Crystal, System, Functional, Remark, Segregation energy from a substitutional site in bulk Cu (negative if bound) [eV]
In at the Σ27(115)[1-10] STGB in fcc Cu, "Cu substitutional site, 2.6 Å off the boundary plane, 1 solute/1.00 nm²", DFT-r2SCAN, this method missed its lab check, -0.11
interfacial Bi at coincident Cu(111)/w-AlN(000-1) (N-terminated), "solute in place of Cu, 2.9 Å away from the interface plane, areal density one solute per 0.72 nm², 13:9 cell matching, rotation angle 13.9°, AlN in-plane strains of -2.2% and -2.2%", DFT-r2SCAN, "not checked against measurements; an idealized interface, with no sites tried inside the AlN; the cell's two interfaces act on each other across the thin layer; may depend strongly on the coverage", -1.16
Zr at the Cu(111)/Ti(0001) coincidence interface, "solute on the most open Cu site, interfacial coverage 1 atom / 0.66 nm², surface cells matched 4:3, rotation 30°, Ti strained -0.6% and -0.6%", DFT-r2SCAN, "not checked against measurements; an idealized interface, with no sites tried inside the Ti", -0.12